First-principles data

Crystal; Symmetry; System; Theory; Remark; Result
PdSnSe4; P2/m, #10; 2D form, 2 layers; rVV10; -; ionization energy 5.50 eV
Tl2MnSnCl6; R-3, #148; -; r2SCAN meta-GGA; not the ground state; largest spin moment on one atom 4.539 μB
AgCd2GaO4(1 0 0) slab; I-42m, #121; 5.1 Å film; HSE06 hybrid DFT; doubtful: it includes the strain energy of another functional's geometry; surface energy 1.12 J/m2
ScSbSe3; P2_1/m, #11; 2D form, 1 layer; PET-OMAD-S+D3(BJ) (machine-learned potential); -; energy of formation -0.86 eV/atom
tetragonal barium tungstate; -; lutetium dopant on a barium site, 1 in 4; DFT (PBEsol); -; substitution energy 1.68 eV
WTiSiGe3; C2, #5; -; r2SCAN meta-GGA; -; density of states within about 0.2 eV of the Fermi level 0.338 states/eV per atom
CaNbB4; -; (11-20) film, about 8 Å thick, with Ba for the outermost Ca; TASK; -; work function 1.90 eV
SrGaTaO5(1 1 0) slab; C2/c, #15; 10.4 Å film; HSE06 hybrid DFT; -; "mean distance to the nearest neighbour 1.916 Å; distance between the film's outermost nuclei 8.763 Å; shortest distance between two atoms 1.797 Å"
Zr2TiS6; P-3m1, #164; -; HSE06+D3(BJ); -; "calculated widest gap near the Fermi level 0.893 eV; calculated gap between filled and empty levels 0.893 eV"
TaNb5As2P4; P1, #1; neutral arsenic-on-niobium antisite defect (site 5 of 5), 48-atom cell; r2SCAN meta-GGA; -; calculated gap between filled and empty levels 0.000 eV
Fe5B2; Cmmm, #65; -; r2SCAN meta-GGA; -; energy of formation -0.19 eV/atom
MgNiSi; P4/nmm; (100) surface, 9.6 Å film; PET-OMat-S (machine-learned potential); -; surface energy 1.17 J/m2
InGa3Al4P8; R3m; Pb substituting for Al (site 2 of 4), 1 in 12; HSE06 hybrid DFT; -; calculated gap between filled and empty levels 0.000 eV
SrTiIr; P4/nmm, #129; molybdenum dopant on a titanium site, 1 in 8; DFT-LDA; doubtful: it includes the strain energy of another functional's geometry; substitution energy 1.23 eV
fluorite-type PtSn2; -; -; DFT-LDA; -; density of states within about 0.4 eV of the Fermi level 0.381 states/eV per atom
Sr5Ge3; I4/mcm; Ga substituting for Ge (8-fold site), 1 in 12; rVV10; -; density of states within about 0.4 eV of the Fermi level 0.664 states/eV per atom
AgCu4; I4/mmm, #139; nickel dopant on a copper site (next to 12 Cu), 1 in 20; DFT (PBEsol); -; substitution energy 0.01 eV
SiGe(0 1 0) slab; Cm, #8; 5.9 Å film, hydrogen-capped; DFT-LDA; -; ionization energy 4.70 eV
Ti2Al5; I4/mmm, #139; neutral vacant titanium site, 35-atom cell, Ti-rich; TPSS; doubtful: it includes the strain energy of another functional's geometry; defect formation energy 2.19 eV
Ba2TaNbO6; Fm-3m; -; WC; -; density of states within about 0.4 eV of the Fermi level 0.265 states/eV per atom
B4P2AsSb; Pmm2; Ga substituting for B (next to 2 P and 2 Sb), 1 in 16; B3LYP+SOC; -; "calculated widest gap near the Fermi level 1.596 eV; calculated gap between filled and empty levels 1.596 eV"
rock salt neptunium monotelluride(1 1 0) slab; -; 10.8 Å film; r2SCAN+SOC; -; work function 3.05 eV
NpI3; P63/m; -; DFT (PBEsol); not the ground state; net moment 1.00 μB/atom
FrAuI2Cl(1 0 0) slab; I4/mmm, #139; 4.1 Å film; HISS; -; electron affinity 4.70 eV